Calculated properties

Crystal & Space group & Theory & Result \\
\hline
Fe$_3$TiO$_6$ (iron titanium oxide) & #8 & r2SCAN+U & net magnetization μ₀M with unconstrained spin directions 0.05 T; net magnetic moment per magnetic atom with unconstrained spin directions 0.16 Bohr magnetons \\
ScSn$_2$SbS$_6$ & #7 & HSE06+D3 & theoretical energy gap 1.49 eV \\
LaYSiS$_5$ & #14 & r2SCAN+rVV10 & enthalpy of formation -1.89 eV per atom \\
triclinic CrTiF8 & P-1, triclinic & r2SCAN+U & volume 14.2 Å3/atom \\